## rhombohedral Hf<sub>2</sub>AuAl<sub>3</sub> intermetallic (R-3m)
DFT-r2SCAN results
Hf-site μ<sub>spin</sub> magnitude (incl. SOC): 0.21 μB
net spin moment with SOC: 0.69 μB per formula unit

## monoclinic TiTaS<sub>3</sub> (titanium tantalum sulfide) (P2<sub>1</sub>/m)
DFT-r2SCAN results
abs. cross section per particle volume (small sphere in water, 400–700 nm): 17 μm²/μm³
abs. cross section per particle volume (small sphere in water, 700–1350 nm): 10 μm²/μm³

## triclinic Ag<sub>2</sub>AsHSe<sub>4</sub> (P1)
DFT-r2SCAN results
electron effective mass at 18° from the normal to the bc plane: 0.24 m0
effective electron mass along a direction 8° from [010]: 0.35 m0
electron effective mass m<sub>e</sub>* at 18° to [10−1]: 0.64 m0

## monoclinic Ca<sub>2</sub>AgZn intermetallic (P2<sub>1</sub>/m)
DFT-r2SCAN results
formation energy: -0.27 eV/atom